Calculated properties

RPBE on r2SCAN+rVV10 geometries run on wurtzite Al0.67Sc0.33N(0001) film sandwiched between two Mo(110) electrodes under short-circuit boundary conditions, 8 cation planes thick, ordered alloy with zigzag chains of the rarer cation, bcc Mo strained to fit the film, abrupt single-domain model, with Al in place of all the outermost cations at its top interface, polarized away from the top interface (remark: the same calculation in HSE06 missed its lab check) finished: Φ_n (P pointing away from the interface) = 0.84 eV, electron Schottky barrier height with polarization pointing toward the interface = 1.30 eV, hole SBH at the interface on the tail side of the polarization vector = 2.21 eV, hole barrier Φ_h at the interface with positive bound polarization charge = 1.75 eV
PBEsol with a finer k-mesh on r2SCAN+rVV10 geometries run on zero-bias MIM junction of FE ZrO2(001) (Pca2_1) with W(110) on both sides, 8 cation planes thick, bcc W strained to fit the film, abrupt single-domain model, polarization counted from cubic fluorite, with 1/2 F added for each outermost cation at its top interface, polarized away from the top interface (remark: the same calculation in HSE06 missed its lab check) finished: Φ_n (P pointing away from the interface) = 1.07 eV, electron Schottky barrier height with polarization pointing toward the interface = 1.62 eV, hole SBH at the interface on the tail side of the polarization vector = 2.78 eV, hole barrier Φ_h at the interface with positive bound polarization charge = 2.23 eV
TASK on r2SCAN+rVV10 geometries run on a shorted capacitor of polar (Pca21) Hf0.5Zr0.5O2 (111) between Rh(111) electrodes, 6 cation planes thick, ordered alloy, fcc Rh strained to fit the film, abrupt single-domain model, polarization counted from cubic fluorite, with 1 O removed for each outermost cation at its top interface, polarized toward the top interface (remark: the same calculation in HSE06 missed its lab check) finished: Φ_n (P pointing away from the interface) = 2.27 eV, electron Schottky barrier height with polarization pointing toward the interface = 1.59 eV, hole SBH at the interface on the tail side of the polarization vector = 3.03 eV, hole barrier Φ_h at the interface with positive bound polarization charge = 3.71 eV
TASK on r2SCAN+rVV10 geometries run on zero-bias MIM junction of FE HfO2(111) (Pca2_1) with Ru(0001) on both sides, 6 cation planes thick, hcp Ru strained to fit the film, abrupt single-domain model, polarization counted from cubic fluorite, with 1/2 O added and 1/2 H added for each outermost cation at its top interface, polarized away from the top interface (remark: the same calculation in HSE06 missed its lab check) finished: Φ_n (P pointing away from the interface) = 3.13 eV, electron Schottky barrier height with polarization pointing toward the interface = 2.87 eV, hole SBH at the interface on the tail side of the polarization vector = 2.67 eV, hole barrier Φ_h at the interface with positive bound polarization charge = 2.93 eV
PBEsol on r2SCAN+rVV10 geometries run on a shorted capacitor of polar (Pca21) ZrO2 (111) between Ru(0001) electrodes, 8 cation planes thick, hcp Ru strained to fit the film, abrupt single-domain model, polarization counted from cubic fluorite (remark: the same calculation in HSE06 missed its lab check) finished: Φ_n (P pointing away from the interface) = 1.38 eV, electron Schottky barrier height with polarization pointing toward the interface = 1.61 eV, hole SBH at the interface on the tail side of the polarization vector = 2.44 eV, hole barrier Φ_h at the interface with positive bound polarization charge = 2.21 eV
RPBE on r2SCAN+rVV10 geometries run on wurtzite Ga0.67Sc0.33N(0001) film sandwiched between two Au(111) electrodes under short-circuit boundary conditions, film: 8 cation layers, single domain, alloy ordering: zigzag minority-cation chains, electrodes: FCC Au strained to film, interfaces: abrupt (remark: the same calculation in HSE06 missed its lab check) finished: Φ_n (P pointing away from the interface) = 2.13 eV, electron Schottky barrier height with polarization pointing toward the interface = 1.61 eV, hole SBH at the interface on the tail side of the polarization vector = 1.02 eV, hole barrier Φ_h at the interface with positive bound polarization charge = 1.54 eV
PBEsol with a finer k-mesh on r2SCAN+rVV10 geometries run on shorted capacitor of monoclinic (P21/c) ZrO2 (001) between RuAl(110) electrodes, 8 cation planes thick, clamped to the polar phase's lattice, twofold axis a along the polar phase's long axis, CsCl-type RuAl strained to fit the film, abrupt single-domain model (remark: the same calculation in HSE06 missed its lab check) finished: electron barrier height averaged over both interfaces = 0.90 eV, average p-type Schottky barrier height of the two interfaces = 2.73 eV
PBEsol on r2SCAN+rVV10 geometries run on zero-bias MIM junction of FE Hf0.5Zr0.5O2(001) (Pca2_1) with Mo(110) on both sides, 8 cation planes thick, ordered alloy, bcc Mo strained to fit the film, abrupt single-domain model, polarization counted from cubic fluorite, with Mg in place of all the outermost cations and 1 O removed for each outermost cation at its top interface, polarized away from the top interface (remark: the same calculation in HSE06 missed its lab check; the film became distorted at an interface) finished: Φ_n (P pointing away from the interface) = 2.24 eV, electron Schottky barrier height with polarization pointing toward the interface = 1.15 eV, hole SBH at the interface on the tail side of the polarization vector = 1.81 eV, hole barrier Φ_h at the interface with positive bound polarization charge = 2.90 eV
TASK on r2SCAN+rVV10 geometries run on MFM capacitor at 0 V (ferroelectric: tetragonal P4mm PbTiO3 (001), both electrodes: Al (001)), 16 cation planes thick, ending in TiO2 below and PbO above, fcc Al strained to fit the film, abrupt single-domain model, polarized toward the top interface (remark: the same calculation in HSE06 missed its lab check; carriers spilled into the film in r2SCAN+rVV10, so barriers and fields reflect a pinned band edge, not the interface) finished: Φ_n (P pointing away from the interface) = -0.21 eV, electron Schottky barrier height with polarization pointing toward the interface = 0.40 eV, hole SBH at the interface on the tail side of the polarization vector = 2.78 eV, hole barrier Φ_h at the interface with positive bound polarization charge = 2.17 eV
RPBE on r2SCAN+rVV10 geometries run on a shorted capacitor of tetragonal (P4mm) PbZr0.5Ti0.5O3 (001) between TiN(001) electrodes, 16 cation planes thick, ending in (Zr,Ti)O2 below and PbO above, ordered alloy, rock-salt TiN strained to fit the film, abrupt single-domain model, polarized away from the top interface (remark: the same calculation in HSE06 missed its lab check; the electrode is strained by up to 5.5%; sensitive to spin; carriers spilled into the film in r2SCAN+rVV10, so barriers and fields reflect a pinned band edge, not the interface; electrons in the film probably pin an interface's barrier) finished: Φ_n (P pointing away from the interface) = 0.05 eV, electron Schottky barrier height with polarization pointing toward the interface = -0.27 eV, hole SBH at the interface on the tail side of the polarization vector = 2.44 eV, hole barrier Φ_h at the interface with positive bound polarization charge = 2.76 eV
spin-polarized r2SCAN+rVV10 on geometries relaxed without spin run on a shorted capacitor of tetragonal (P4mm) BaTiO3 (001) on SrO-ended SrRuO3(001) and under Al(001), 17 cation planes thick, ending in TiO2, cubic perovskite SrRuO3 and fcc Al strained to fit the film, abrupt single-domain model, polarized away from the top interface (remark: the same calculation in HSE06 missed its lab check; an electrode reconstructed; sensitive to spin; carriers spilled into the film in r2SCAN+rVV10, so barriers and fields reflect a pinned band edge, not the interface) finished: Φ_n (P pointing away from the interface) = -0.26 eV, electron Schottky barrier height with polarization pointing toward the interface = 0.04 eV, hole SBH at the interface on the tail side of the polarization vector = 2.49 eV, hole barrier Φ_h at the interface with positive bound polarization charge = 2.19 eV
PBEsol with a finer k-mesh on r2SCAN+rVV10 geometries run on short-circuited Ru(0001)/wurtzite AlN(0001)/Ru(0001) capacitor, film 16 cation planes thick, hcp Ru electrodes strained to fit it, ideal sharp interfaces, uniformly polarized single domain (remark: the same calculation in HSE06 missed its lab check; sensitive to the k-mesh) finished: Φ_n (P pointing away from the interface) = 2.58 eV, electron Schottky barrier height with polarization pointing toward the interface = 2.68 eV, hole SBH at the interface on the tail side of the polarization vector = 1.64 eV, hole barrier Φ_h at the interface with positive bound polarization charge = 1.54 eV
r2SCAN+rVV10 run on short-circuited Ti(0001)/wurtzite Zn0.67Mg0.33O(0001)/Ti(0001) capacitor, 8 cation layers thick, ordered alloy with zigzag minority-cation chains, hcp Ti strained to match the film, single domain (remark: the same calculation in HSE06 missed its lab check; an electrode reconstructed; an interface reacted; a band edge is near the Fermi level in r2SCAN+rVV10, so carriers may spill into the film) finished: Φ_n (P pointing away from the interface) = -0.49 eV, electron Schottky barrier height with polarization pointing toward the interface = -0.23 eV, hole SBH at the interface on the tail side of the polarization vector = 2.63 eV, hole barrier Φ_h at the interface with positive bound polarization charge = 2.37 eV
PBEsol with a finer k-mesh on r2SCAN+rVV10 geometries run on slab of Pca2_1 Hf0.5Zr0.5O2(111) in contact on both sides with the (111) surface of short-circuited platinum electrodes, 6 cation planes thick, ordered alloy, fcc Pt strained to fit the film, abrupt single-domain model, polarization counted from cubic fluorite, with Al in place of all the outermost cations and 1/2 O removed for each outermost cation at its top interface, polarized toward the top interface (remark: the same calculation in HSE06 missed its lab check; an electrode reconstructed) finished: Φ_n (P pointing away from the interface) = 2.14 eV, electron Schottky barrier height with polarization pointing toward the interface = 2.57 eV, hole SBH at the interface on the tail side of the polarization vector = 1.90 eV, hole barrier Φ_h at the interface with positive bound polarization charge = 1.47 eV
PBEsol in Quantum ESPRESSO on r2SCAN+rVV10 geometries run on MFM capacitor at 0 V (ferroelectric: tetragonal P4mm BaTiO3 (001), both electrodes: Rh (001)), N = 17 cation planes, TiO2-ended film, epitaxially strained fcc Rh electrodes, abrupt interfaces, one polar domain (remark: the same calculation in HSE06 missed its lab check; carriers spilled into the film in r2SCAN+rVV10, so barriers and fields reflect a pinned band edge, not the interface) finished: Φ_n (P pointing away from the interface) = 0.24 eV, electron Schottky barrier height with polarization pointing toward the interface = -0.30 eV, hole SBH at the interface on the tail side of the polarization vector = 1.57 eV, hole barrier Φ_h at the interface with positive bound polarization charge = 2.12 eV
PBEsol with a finer k-mesh on r2SCAN+rVV10 geometries run on zero-bias MIM junction of FE Hf0.5Zr0.5O2(001) (Pca2_1) with W(110) on both sides, 8 cation planes thick, ordered alloy, bcc W strained to fit the film, abrupt single-domain model, polarization counted from cubic fluorite, with V in place of all the outermost cations and 1/2 O added for each outermost cation at its top interface, polarized toward the top interface (remark: the same calculation in HSE06 missed its lab check; sensitive to spin) finished: Φ_n (P pointing away from the interface) = 1.35 eV, electron Schottky barrier height with polarization pointing toward the interface = 2.19 eV, hole SBH at the interface on the tail side of the polarization vector = 2.71 eV, hole barrier Φ_h at the interface with positive bound polarization charge = 1.88 eV
TASK on r2SCAN+rVV10 geometries run on shorted parallel-plate capacitor made of (0001)-oriented WZ Al0.67Sc0.33N and (111)-oriented, titanium-terminated TiN electrodes, 8 cation planes thick, ordered alloy with zigzag chains of the rarer cation, rock-salt TiN strained to fit the film, abrupt single-domain model, with Sc in place of all the outermost cations at its top interface, polarized away from the top interface (remark: the same calculation in HSE06 missed its lab check; the electrode is strained by up to 5.6%; carriers spilled into the film in r2SCAN+rVV10, so barriers and fields reflect a pinned band edge, not the interface) finished: Φ_n (P pointing away from the interface) = -0.62 eV, electron Schottky barrier height with polarization pointing toward the interface = 2.18 eV, hole SBH at the interface on the tail side of the polarization vector = 4.82 eV, hole barrier Φ_h at the interface with positive bound polarization charge = 2.01 eV
r2SCAN+rVV10 run on zero-bias MIM junction of FE HfO2(001) (Pca2_1) with Cr(110) on both sides, 8 cation monolayers, bcc chromium epitaxially strained to the film, atomically sharp interfaces, single domain, P measured from cubic fluorite (remark: the same calculation in HSE06 missed its lab check; the electrode is strained by up to 5.4%; sensitive to spin) finished: Φ_n (P pointing away from the interface) = 1.68 eV, electron Schottky barrier height with polarization pointing toward the interface = 1.82 eV, hole SBH at the interface on the tail side of the polarization vector = 3.29 eV, hole barrier Φ_h at the interface with positive bound polarization charge = 3.15 eV
r2SCAN+rVV10 run on a shorted capacitor of polar (Pca21) HfO2 (001) between Mo(110) electrodes, 8 cation planes thick, bcc Mo strained to fit the film, abrupt single-domain model, polarization counted from cubic fluorite, with 1/2 O removed for each outermost cation at its top interface, polarized toward the top interface (remark: the same calculation in HSE06 missed its lab check) finished: Φ_n (P pointing away from the interface) = 1.76 eV, electron Schottky barrier height with polarization pointing toward the interface = 0.99 eV, hole SBH at the interface on the tail side of the polarization vector = 3.17 eV, hole barrier Φ_h at the interface with positive bound polarization charge = 3.95 eV
r2SCAN+rVV10 run on zero-bias MIM junction of FE Hf0.5Zr0.5O2(111) (Pca2_1) with Ru(0001) on both sides, 6 cation planes thick, ordered alloy, hcp Ru strained to fit the film, abrupt single-domain model, polarization counted from cubic fluorite, with Hf in place of all the outermost cations at its top interface, polarized away from the top interface (remark: the same calculation in HSE06 missed its lab check) finished: Φ_n (P pointing away from the interface) = 1.76 eV, electron Schottky barrier height with polarization pointing toward the interface = 2.04 eV, hole SBH at the interface on the tail side of the polarization vector = 2.83 eV, hole barrier Φ_h at the interface with positive bound polarization charge = 2.55 eV
HSE06 band edges on the r2SCAN+rVV10 line-up run on wurtzite Zn0.67Mg0.33O(0001) film sandwiched between two Au(111) electrodes under short-circuit boundary conditions, film: 8 cation layers, single domain, alloy ordering: zigzag minority-cation chains, electrodes: FCC Au strained to film, interfaces: abrupt (remark: this method missed its lab check; an electrode reconstructed) finished: Φ_n (P pointing away from the interface) = 1.56 eV, electron Schottky barrier height with polarization pointing toward the interface = 0.92 eV, hole SBH at the interface on the tail side of the polarization vector = 1.91 eV, hole barrier Φ_h at the interface with positive bound polarization charge = 2.55 eV
LDA on r2SCAN+rVV10 geometries run on short-circuited TiN(111)/Hf0.5Zr0.5O2(001)/TiN(111) capacitor with a polar Pca2_1 film and Ti-terminated electrodes, N = 8 cation planes, ordered alloy, strained rock-salt TiN fitted to the film, atomically sharp single-domain model, polarization referenced to cubic fluorite, Mo replacing the electrode metal in the plane touching the top interface, polarization directed toward the top interface (remark: the same calculation in HSE06 missed its lab check) finished: Φ_n (P pointing away from the interface) = 0.77 eV, electron Schottky barrier height with polarization pointing toward the interface = 1.65 eV, hole SBH at the interface on the tail side of the polarization vector = 3.24 eV, hole barrier Φ_h at the interface with positive bound polarization charge = 2.36 eV
PBEsol with a finer k-mesh on r2SCAN+rVV10 geometries run on a shorted capacitor of polar (Pca21) HfO2 (001) between Ti-ended TiN(111) electrodes, 8 cation planes thick, rock-salt TiN strained to fit the film, abrupt single-domain model, polarization counted from cubic fluorite, with 1/2 F added for each outermost cation at its top interface, polarized away from the top interface (remark: the same calculation in HSE06 missed its lab check) finished: Φ_n (P pointing away from the interface) = 1.13 eV, electron Schottky barrier height with polarization pointing toward the interface = 1.11 eV, hole SBH at the interface on the tail side of the polarization vector = 3.26 eV, hole barrier Φ_h at the interface with positive bound polarization charge = 3.28 eV
PBEsol on r2SCAN+rVV10 geometries run on (001)-oriented ferroelectric PbZr0.5Ti0.5O3 film (P4mm) sandwiched between short-circuited VN(001) electrodes, 17 cation planes thick, ending in (Zr,Ti)O2, ordered alloy, rock-salt VN strained to fit the film, abrupt single-domain model (remark: the same calculation in HSE06 missed its lab check; sensitive to spin; carriers spilled into the film in r2SCAN+rVV10, so barriers and fields reflect a pinned band edge, not the interface) finished: Φ_n (P pointing away from the interface) = 0.37 eV, electron Schottky barrier height with polarization pointing toward the interface = -0.29 eV, hole SBH at the interface on the tail side of the polarization vector = 2.03 eV, hole barrier Φ_h at the interface with positive bound polarization charge = 2.69 eV